DFT results

Task: estimate the PBEsol result for VCo2NiSi2 (P21/m) (-0.5% uniaxial strain along [001]).
Answer: volume 11.2 Å^3/atom